Computed values

a-SiC:H (42 at.% H, Si40C44H60), one Ar atom
functional: r²SCAN on r²SCAN+rVV10 geometries
remark: not checked against measurements; the glass is a bond-switching model
dissolution energy at the most favourable site (referenced to the free gas, negative for binding, 5-cell median): 0.29 eV

w-ZnO(10-10) (wurtzite) following HBr adsorption on the clean surface to θ = 8.9 nm⁻², A = 1.34 nm² per surface cell
functional: r²SCAN+rVV10
remark: a rebuilt layer, which a real surface needn't reach; from a provisional projection
⟨ICOHP⟩ of intact Zn–O back bonds, before modification, surface Zn sites taking up 1 added Br: -2.41 eV
avg. ICOHP (Zn–O back bonds, intact), after modification, surface Zn bound to 1 added Br: -1.80 eV

β-Si3N4 in P63/m, Y on Si's site, charge 0, spin 1/2, about Cs symmetry, nucleus: Si with 4 N at 1.70 to 1.73 Å, 1.73 Å from the atom with the most spin
functional: r²SCAN on HSE06 geometries
spin density integrated over the atom's Voronoi cell: 0.003 electrons

an extra Co atom in amorphous InGaZnO4, Fermi level at mid-gap
functional: HSE06 on r²SCAN geometries
remark: not checked against measurements; a learned potential made the glass
lowest-energy charge state: 2 e

w-AlN, aluminum-on-nitrogen antisite defect, charge +1, spin 3/2, about C3v symmetry, nucleus: Al with 4 N at 1.85 to 1.95 Å and 1 Al at 2.61 Å, 4.58 Å from the atom with the most spin, mean of 3 alike
functional: HSE06
remark: the sign means little, as η is near 1
²⁷Al C_Q: -7.22 MHz
quadrupole asymmetry parameter: 0.95

gaseous MoCl3(NMe2), name: trichloro(dimethylamido)molybdenum
functional: ωB97X-D3(BJ)
max. Hirshfeld spin on any one Cl atom: 0.17
Hirshfeld spin population of the NMe2 group: 0.06

Si-I, fluorine–antimony defect pair (F_i–Sb_Si), minimum-energy configuration at every charge state
functional: r2SCAN
remark: the pair may not be bound; one charge would lose its carrier to a band
charge-state transition level (2+/0) referenced to the VBM: -0.04 eV
pressure coefficient of the (+2/0) transition level relative to the valence band maximum: -20 meV/GPa
d[E_C − ε(+2/0)]/dP: 2 meV/GPa

an O vacancy in amorphous In-Ga oxide (In:Ga = 2:1), mean over sites
functional: DD-PBE0
remark: a learned potential made the glass; not checked against measurements
lowest single-hop vacancy migration barrier, charge +2: 0.55 eV